NiMn2Se3 in P21/m, monoclinic by r²SCAN+rVV10 -> elastic modulus c46 4.7 GPa